First-principles data

tetragonal palladium oxide (P42/mmc, no. 131), P incorporated on the O sublattice, 1 in every 16 substituted; HSE06; calculated largest energy gap near the Fermi level 0.727 eV; calculated ε(lowest unoccupied) − ε(highest occupied) 0.000 eV [experiment: undoped PdO (P42/mmc): band gap 1.0 eV]
MgSc3In (Cmcm); BEEF-vdW; calculated E_gap 0.00 eV
plutonium oxyfluoride (P4/nmm, no. 129); HISS (remark: doubtful); calculated E_gap 3.05 eV
Au2NiLa (Cmcm, no. 63); PET-OMat-S (machine-learned potential) (remark: without LO-TO splitting); highest phonon wavenumber at q = 0 (without LO–TO splitting) 173 cm⁻¹
Ag2Ba4N (P21/m, no. 11); PET-OMAD-S (machine-learned potential); cell volume per atom 37.9 Å3/atom
Zn4Au3Rh2(10-10) surface (P-3m1, no. 164), 11.1-Å-thick slab; r²SCAN; surface energy 1.54 J m-2
TiRb2Br4I2 (C2/m, no. 12); PBEsol; heat of formation -1.52 eV atom⁻¹
Al6Ru (Cmcm, no. 63), Pd incorporated on the Al sublattice (site 3 of 3), 1 in every 24 substituted; r²SCAN; substitution energy -0.88 eV